{"compound": "Co3InGe2", "space_group": "P6/mmm", "method": "r²SCAN", "K0 [GPa]": 134}